Calculated properties

At the HSE06 (relaxed in HSE06) level, amorphous InGaZnO4 (quenching rate = 3 K/ps) with one O atom replaced by N (oxygen site, original nearest neighbors: Ga 1.84 Å, In 2.06 Å, In 2.12 Å) (remark: a learned potential made the glass; not checked against measurements, and a related check on crystals missed; one site in one model) shows a (0/+1) defect level below the bottom of the conduction band of 1.15 eV, a (−1/0) defect level below the bottom of the conduction band of 0.91 eV, a (−1/+1) defect level above the top of the valence band of 1.67 eV, a (0/+1) defect level above the top of the valence band of 1.55 eV and a (−1/0) defect level above the top of the valence band of 1.79 eV.

At the r2SCAN on r2SCAN+rVV10 geometries level, an N atom (in C12H31MoN4; bonded to 2 C and Mo) of reacted Mo(NtBu)2(NMe2)2 (turned into C12H31MoN4 (with H from the slab, on O)) on amorphous SiO2 with 4.1 OH per nm² (coverage 0.34 per nm²) (remark: one small patch, and a learned potential made the glass; the surface is metastable, as it has a lower form; other products may be lower) shows a Bader charge on N in the ground state of -1.18 e, a Bader charge on core-ionised N, counting the hole's positive charge of -1.17 e and a Bader electrons gained by the adsorbate upon core-hole creation (overestimates the charge transfer) of 0.09.